Simulation summary

When an O atom (bonded to 1 In, 1 Ga and 2 Zn; 2.67 Å from the defect) at interstitial H (charge -1; as H on metal; nearest metals Zn at 1.7 Å, In at 1.9 Å, Zn at 3.2 Å, Ga at 3.3 Å and Ga at 3.3 Å) in amorphous In-Ga-Zn oxide (In:Ga:Zn = 1:1:2) is calculated with LAK on r2SCAN geometries (remark: such values missed their lab check; a learned potential made the glass; usually not the lowest form at this charge), the C_Q (e²qQ/h) of ¹⁷O is -2.44 MHz.